Calculated properties

crystal	case	theory	remark	initial-state Y 3d binding-energy shift from the perfect crystal (one atom 4.5 Å from the defect's centre) [eV]	initial-state Y 3d binding-energy shift from the perfect crystal (one atom 4.6 Å from the defect's centre) [eV]
bixbyite Y2O3	silicon atom occupying an yttrium lattice site next to an oxygen vacancy, net charge -3, at the Y lattice position having 6 O atoms 2.25 to 2.33 Å away	r2SCAN	such values missed their lab check, which had only other elements	-0.94	-1.08